At the DD-PBE0 level, N on O's site in amorphous In-Ga-Zn oxide (In:Ga:Zn = 2:1:1) (mean over sites) (remark: a learned potential made the glass; not checked against measurements, and a related check on crystals missed; a single hole may be bound too weakly) shows a (1+/0) level's depth below the conduction band minimum of 1.09 eV, a (0/1-) level's depth below the conduction band minimum of 1.18 eV, a (1+/0) level relative to the valence band maximum of 2.10 eV and a (0/1-) level relative to the valence band maximum of 2.00 eV.
According to HSE, the N dopant at the O site of amorphous In-Zn-O with cation ratio In:Zn = 1:3 (site: O, original first shell: 3 Zn at 1.97/1.99/2.06 Å + 1 In at 2.22 Å) (remark: a learned potential made the glass; not checked against measurements, and a related check on crystals missed; a single hole may be bound too weakly; one site in one model) has a (1+/0) level's depth below the conduction band minimum of 0.63 eV, a (0/1-) level's depth below the conduction band minimum of 0.87 eV, a (1+/0) level relative to the valence band maximum of 1.51 eV and a (0/1-) level relative to the valence band maximum of 1.27 eV.
According to r²SCAN+rVV10, Sc adatom on free-standing monolayer h-BN (remark: the electrons may not be bound; the conduction band edge is a weakly bound state; such values missed their lab check) has a (0/1-) level's depth below the conduction band minimum of 0.29 eV.
At the r²SCAN level, oxygen interstitial (O_i) in a-InGaZnO4 quenched at a rate of 270 K/ps (at a site where it rests at charge 0 as a peroxide ion, with O bonded to In at 2.18 Å, In at 2.21 Å, and O bonded to In at 2.11 Å) (remark: a learned potential made the glass; not checked against measurements, and a related check on crystals missed; the RPA puts such levels lower in energy; one site in one model) shows a (0/2-) level's depth below the conduction band minimum of 0.76 eV.